formula; symmetry; functional; result; measured
Pt2Ge; I4/mmm; PET-OMAD-S (machine-learned potential); "elastic constant C44 54.19 GPa; Poisson's ratio (Hill average) 0.370; longitudinal speed of sound in a polycrystal 4.078 km/s; transverse speed of sound in a polycrystal 1.850 km/s; elastic Debye temperature 244.3 K"; -
gray As; R-3m, no. 166; PBE+D3(BJ); elastic constant C44 53.89 GPa; C44 22.6 GPa (α-As)